cubic perovskite SrZrO₃
functional: MACE-MPA-0 (machine-learned potential)
energy relative to the Imma structure: 50.09 meV/atom

CoFe (Cmmm)
functional: PET-OMat-S (machine-learned potential)
energy relative to the Imma structure: 22.48 meV/atom

alpha-quartz SiO₂
functional: DFT (LDA)
remark: doubtful: it includes the strain energy of another functional's geometry
energy relative to the Imma structure: -77.96 meV/atom

cubic BaPbO3 (Pm-3m)
functional: DFT (LDA)
remark: doubtful: it includes the strain energy of another functional's geometry
energy relative to the Imma structure: 31.11 meV/atom

cubic SrSnO₃ (Pm3̄m)
functional: MACE-MPA-0 (machine-learned potential)
energy relative to the Imma structure: 40.55 meV/atom

orthorhombic ordered W₀.₅Mo₀.₅ (Cmmm)
functional: DFT (LDA)
remark: doubtful: it includes the strain energy of another functional's geometry
energy relative to the Imma structure: 3.88 meV/atom

orthorhombic TaW (Cmmm)
functional: DFT-PBEsol
remark: doubtful: it includes the strain energy of another functional's geometry
energy relative to the Imma structure: 38.62 meV/atom

spinel MgV₂O₄
functional: DFT-PBEsol
remark: not the ground state; doubtful: it includes the strain energy of another functional's geometry
energy relative to the Imma structure: -68.28 meV/atom